Simulation summary

DFT-r2SCAN run on TaWCo6 (P-6m2), neutral N at an interstitial site, 24-atom host supercell, chemical potentials taken from the elemental phases (remark: doubtful: it includes the strain energy of another functional's geometry) finished: E_form = 0.0 eV